Computed values

r²SCAN run on CuIn4S8Sn [R3m, no. 160] finished: 450 nm reflectance = 27 %, 550 nm reflectance = 24 %, 633 nm reflectance = 23 %, 650 nm reflectance = 23 %
r²SCAN run on LaPRh [I41md, no. 109] finished: 450 nm reflectance = 44 %, 550 nm reflectance = 51 %, 633 nm reflectance = 51 %, 650 nm reflectance = 49 %
r²SCAN run on In3Pt12Zn [P4/mmm, no. 123] finished: 450 nm reflectance = 60 %, 550 nm reflectance = 70 %, 633 nm reflectance = 64 %, 650 nm reflectance = 62 %
r²SCAN run on CaGa4Y [I-4m2, no. 119] finished: 450 nm reflectance = 41 %, 550 nm reflectance = 42 %, 633 nm reflectance = 45 %, 650 nm reflectance = 45 %
r2SCAN+rVV10 run on LaIrBr [P-3m1] finished: 450 nm reflectance = 38 %, 550 nm reflectance = 40 %, 633 nm reflectance = 36 %, 650 nm reflectance = 37 %
r2SCAN+rVV10 run on Ga2K3Sb2 [Immm, no. 71] finished: 450 nm reflectance = 30 %, 550 nm reflectance = 29 %, 633 nm reflectance = 30 %, 650 nm reflectance = 30 %
r²SCAN run on CrAlSi [Fdd2] finished: 450 nm reflectance = 42 %, 550 nm reflectance = 42 %, 633 nm reflectance = 45 %, 650 nm reflectance = 45 %
r²SCAN run on La3Au7Si4 [C2/m] finished: 450 nm reflectance = 53 %, 550 nm reflectance = 55 %, 633 nm reflectance = 56 %, 650 nm reflectance = 57 %